Calculated properties

L12 Pt₃Ga, DFT-r2SCAN optimised crystal structure by PBEsol + Boltzmann transport with a constant mean free path (remark: the same calculation in r2SCAN missed its lab check; the lattice has imaginary phonons at 295 K in one or more functionals) → ordinary RH (295 K, B → 0) 2.01 ×10⁻¹⁰ m³/C